First-principles data

Formula	Symmetry	System	Theory	Result	experiment
SnInCuS4 thiospinel	Imma	-	derived from the RPA on formation and cohesion (on r2SCAN's orbitals)	formation energy per S atom by the RPA -1.08 eV	-
Ca4As2S	I-42d	-	r2SCAN+rVV10	volume 24.2 Å³/atom	-
Cd5TeSe4	P3m1	-	r²SCAN	bulk modulus 48 GPa	-
Sc7Pt2Te2	Imm2	-	r2SCAN+rVV10	formation energy -1.06 eV/atom	-
InS	Pnnm	-	r²SCAN	formation energy -0.70 eV/atom	formation enthalpy = -33.6 kcal/mol (298 K, combustion calorimetry)
MoZrN	P4/nmm	-	linear response in r2SCAN	electron-phonon coupling λ in r2SCAN 0.47	-
GaFe5Ge2	P2/c	double counting: fixed, bands: pbesol, kelvin: 600	PBEsol+DMFT at 600 K with a fixed double counting, paramagnetic	paramagnet's gap by DMFT 0.0 eV; lasting local moment by DMFT 2.41 μB; largest instantaneous local moment along one axis by DMFT 2.65 μB	-
PtThP	P-6m2	-	r²SCAN	formation energy -1.49 eV/atom	-